Simulation summary

According to r2SCAN meta-GGA, Fe substituting for Pt (site 5 of 7) in Pt7Ag5 (Cm) (1 in 21) has a N(E) within ~0.4 eV of E_F of 0.730 states/eV per atom, a spin polarisation near the Fermi level of -6.33 % and a maximum local spin moment of 3.551 Bohr magnetons.

According to r2SCAN meta-GGA, ZrAuCu (P-6m2) has a N(E) within ~0.4 eV of E_F of 0.593 states/eV per atom.

At the r2SCAN meta-GGA level, Cl2Se12Y21 (P-3) (dopants far apart) shows a N(E) within ~0.4 eV of E_F of 0.667 states/eV per atom and a pair interaction energy (negative = attractive) of 0.013 eV.

According to DFT-LDA, Ni_Cu in AsCuGeZr (P4/nmm) (1 out of 8) has a N(E) within ~0.4 eV of E_F of 0.221 states/eV per atom.